DFT results

| compound | case | functional | remark | electric quadrupole interaction constant C_Q(⁶⁷Zn) [MHz] | asymmetry ηQ of the quadrupole coupling tensor |
|---|---|---|---|---|---|
| InGaZnO4 with an amorphous structure | Zn atom (bonded to 4 O; 3.31 Å from the defect) at an O vacancy (charge 0; the missing O was bonded to 2 Ga and 1 Zn; nearest metals In at 2.1 Å, Zn at 2.1 Å, Ga at 2.2 Å, Ga at 2.9 Å and In at 3.2 Å) | r2SCAN | such values missed their lab check; a learned potential made the glass | 24.0 | 0.82 |